Computed values

## monoclinic calcium titanium silicate (100) with a cubic silver(100) overlayer
r2SCAN+rVV10 with HSE06 band edges results
remark: this method failed a lab check: a barrier's change between two metals on one substrate
electron barrier: 0.478 eV
hole barrier: 4.26 eV

## monolayer GaS on NbC(100)
r2SCAN+rVV10 with HSE06 band edges results
remark: this method failed a lab check: a barrier's change between two contacts, against spectra
electron barrier: 0.312 eV
hole barrier: 2.96 eV

## monoclinic gadolinium niobate (110) with an orthorhombic Ti9Se2(010) overlayer
r2SCAN+rVV10 with HSE06 band edges results
remark: this method failed a lab check: a barrier's change between two metals on one substrate; 4f levels left out
electron barrier: 1.07 eV
hole barrier: 4.12 eV

## Fm-3m Pt(100) on P21/c HfO2(111), fit 2
r2SCAN+rVV10 with HSE06 band edges results
remark: this method failed a lab check: a barrier's change between two metals on one substrate
electron barrier: 2.57 eV
hole barrier: 3.09 eV
measured: Pt on HfO2: Schottky barrier for electrons 3.3 eV (film, from band gap minus valence band offset, XPS), Schottky barrier for holes 2.8 eV (film, valence band top relative to Pt Fermi level, XPS)

## cubic barium oxide (100) with a cubic tantalum(110) overlayer
r2SCAN+rVV10 with HSE06 band edges results
remark: this method failed a lab check: a barrier's change between two metals on one substrate
electron barrier: 0.0674 eV
hole barrier: 3.16 eV

## cobalt(0001)/magnesium titanate (0001) stack
r2SCAN+rVV10 with HSE06 band edges results
electron barrier: 2.04 eV

## Fm-3m Al(111) on Fm-3m Na2O(111)
r2SCAN+rVV10 with HSE06 band edges results
remark: this method failed a lab check: a barrier's change between two metals on one substrate
electron barrier: 1.73 eV
hole barrier: 1.86 eV

## P4/mmm TiAlN2(001) [rock salt (100)] on I4/mmm Ca4Bi2O(001)
r2SCAN+rVV10 with HSE06 band edges results
remark: this method failed a lab check: a barrier's change between two metals on one substrate
electron barrier: -0.0308 eV
hole barrier: 0.954 eV

## hexagonal tungsten diselenide (0001) with a cubic NbIr3(111) overlayer
r2SCAN+rVV10 with HSE06 band edges results
remark: this method failed a lab check: a barrier's change between two metals on one substrate
electron barrier: 0.476 eV
hole barrier: 0.940 eV

## Pm-3m TbZn(100) on I-42m Cu2CdSnS4(001)
r2SCAN+rVV10 with HSE06 band edges results
remark: this method failed a lab check: a barrier's change between two metals on one substrate; 4f levels left out
electron barrier: 0.0360 eV
hole barrier: 1.03 eV

## 1L-MoS2/ruthenium(10-10) interface
r2SCAN+rVV10 with HSE06 band edges results
remark: this method failed a lab check: a barrier's change between two contacts, against spectra
electron barrier: 0.822 eV
hole barrier: 1.26 eV

## silver on top of beryllium telluride (001)
r2SCAN with HSE06 band edges results
remark: this method failed a lab check: a barrier's change between two contacts on one III–V crystal; this method failed a lab check: a barrier's change between two nitrides or other such compounds on Si or Ge
electron barrier: 1.95 eV
hole barrier: 0.455 eV

## molybdenum on top of Ga2AsSb(001)
r2SCAN with HSE06 band edges results
remark: this method failed a lab check: a barrier's change between two contacts on one III–V crystal; this method failed a lab check: a barrier's change between two nitrides or other such compounds on Si or Ge
electron barrier: 0.227 eV
hole barrier: 0.185 eV

## trigonal SrZn2As2(10-11) with a tetragonal diplatinum silicide (112) overlayer
r2SCAN+rVV10 with HSE06 band edges results
remark: this method failed a lab check: a barrier's change between two metals on one substrate
electron barrier: 0.784 eV
hole barrier: 0.303 eV

## rhodium(001)/SrO-ended strontium titanate (001) stack
r2SCAN+rVV10 with HSE06 band edges results
electron barrier: 0.948 eV

## orthorhombic calcium orthogermanate (100) with a cubic silver(110) overlayer
r2SCAN+rVV10 with HSE06 band edges results
remark: this method failed a lab check: a barrier's change between two metals on one substrate
electron barrier: 2.30 eV
hole barrier: 3.15 eV

## tetragonal digallium pentatelluride (121) with a hexagonal ThIr5(10-10) overlayer
r2SCAN+rVV10 with HSE06 band edges results
remark: this method failed a lab check: a barrier's change between two metals on one substrate
electron barrier: 0.489 eV
hole barrier: 1.01 eV

## Ru on CdSe(10-10)
r2SCAN with HSE06 band edges results
remark: this method failed a lab check: a barrier's change between two contacts on one III–V crystal; this method failed a lab check: a barrier's change between two nitrides or other such compounds on Si or Ge
electron barrier: -0.218 eV
hole barrier: 1.63 eV

## I4/mmm Y2BiO2(001) on Fd-3m MgAl2O4(100)
r2SCAN+rVV10 with HSE06 band edges results
remark: this method failed a lab check: a barrier's change between two metals on one substrate
electron barrier: 3.28 eV
hole barrier: 3.99 eV

## tetragonal barium hydride chloride (001) with a rhombohedral bismuth(01-15) overlayer
r2SCAN+rVV10 with HSE06 band edges results
remark: this method failed a lab check: a barrier's change between two metals on one substrate
electron barrier: 2.02 eV
hole barrier: 2.41 eV

## hexagonal MgMoN2(10-12) with a cubic calcium(110) overlayer
r2SCAN+rVV10 with HSE06 band edges results
remark: this method failed a lab check: a barrier's change between two metals on one substrate
electron barrier: 1.10 eV
hole barrier: 0.181 eV

## Ru(0001) on CaMoO4(001) (scheelite structure)
r2SCAN+rVV10 with HSE06 band edges results
electron barrier: 0.904 eV

## copper(111)/tetragonal zirconia-structured hafnium oxide (101) stack
r2SCAN+rVV10 with HSE06 band edges results
electron barrier: 2.35 eV

## monoclinic Cu2SiS3(010) with a cubic aluminum(111) overlayer
r2SCAN+rVV10 with HSE06 band edges results
remark: this method failed a lab check: a barrier's change between two metals on one substrate
electron barrier: 1.43 eV
hole barrier: 1.08 eV

## pentaniobium trisilicide on top of germanium(001)
r2SCAN with HSE06 band edges results
electron barrier: 0.555 eV
hole barrier: 0.0978 eV

## tetragonal Sr3Ti2O7(001) with a tetragonal tantalum dioxide (110) overlayer
r2SCAN+rVV10 with HSE06 band edges results
remark: this method failed a lab check: a barrier's change between two metals on one substrate
electron barrier: 1.09 eV
hole barrier: 2.37 eV

## Fm-3m NbN(100) on I4/mmm Ba2HfS4(001)
r2SCAN+rVV10 with HSE06 band edges results
remark: this method failed a lab check: a barrier's change between two metals on one substrate
electron barrier: -0.160 eV
hole barrier: 1.78 eV

## 1L-TiS3/tin(101) interface
r2SCAN+rVV10 with HSE06 band edges results
remark: this method failed a lab check: a barrier's change between two contacts, against spectra
electron barrier: 0.225 eV
hole barrier: 0.891 eV

## rhombohedral molybdenum disulfide (0001) with a cubic lithium(111) overlayer
r2SCAN+rVV10 with HSE06 band edges results
remark: this method failed a lab check: a barrier's change between two metals on one substrate
electron barrier: 0.465 eV
hole barrier: 0.946 eV

## Cmcm NiB(010) on Pm-3m Ca3SnO(110)
r2SCAN+rVV10 with HSE06 band edges results
remark: this method failed a lab check: a barrier's change between two metals on one substrate
electron barrier: 0.715 eV
hole barrier: -0.475 eV

## Fd-3m TiW(111) [bcc (111)] on R-3m Sr3P2O8(0001)
r2SCAN+rVV10 with HSE06 band edges results
remark: this method failed a lab check: a barrier's change between two metals on one substrate
electron barrier: 2.53 eV
hole barrier: 5.00 eV

## 1L-GaS/iridium ditelluride interface
r2SCAN+rVV10 with HSE06 band edges results
remark: this method failed a lab check: a barrier's change between two contacts, against spectra
electron barrier: 1.25 eV
hole barrier: 2.02 eV